Q: What does HSE06 give for aluminium orthophosphate (space group I4̄, tetragonal)?
A: The theoretical band gap is 7.79 eV.
Experiment gives AlPO4 (phase not stated) an optical gap of 8.1 eV.